[r2SCAN+rVV10] ZnGaSi₂P₄ (P1, no. 1): theoretical density = 3.39 g/cm^3, signed distance to the hull of all other phases (positive above) = 22 meV per atom, E_coh = 3.91 eV/atom
[r2SCAN+rVV10] Fe2AlSb (P-3m1): theoretical density = 6.39 g/cm^3, signed distance to the hull of all other phases (positive above) = 91 meV per atom, E_coh = 4.17 eV/atom, density of states at the Fermi level = 0.55 per eV per atom
[vdW-DF3-opt2] LaBiOSeS (P4/nmm, no. 129): theoretical density = 6.62 g/cm^3, signed distance to the hull of all other phases (positive above) = 49 meV per atom
[r²SCAN] Cs₅KAsI₃ (P4/nmm, no. 129): theoretical density = 4.19 g/cm^3, signed distance to the hull of all other phases (positive above) = 45 meV per atom, E_coh = 2.29 eV/atom
[r2SCAN+rVV10] LiCuTe (P6₃mc, no. 186): theoretical density = 5.90 g/cm^3, signed distance to the hull of all other phases (positive above) = 32 meV per atom, E_coh = 3.33 eV/atom
[r²SCAN] K₃₆CrAg₁₇Sb₁₈ (P1̄, no. 2): theoretical density = 3.69 g/cm^3, signed distance to the hull of all other phases (positive above) = 10 meV per atom, E_coh = 2.28 eV/atom
[r2SCAN+U] CoF₃ (C2/m, no. 12): theoretical density = 3.79 g/cm^3, signed distance to the hull of all other phases (positive above) = 7 meV per atom; vs lab value: CoF3 (hexagonal, R-3c): density 3.88 g/cm³
[r2SCAN+rVV10] La2Mg2Te5 (Pmc21): theoretical density = 5.26 g/cm^3, signed distance to the hull of all other phases (positive above) = 31 meV per atom, E_coh = 4.21 eV/atom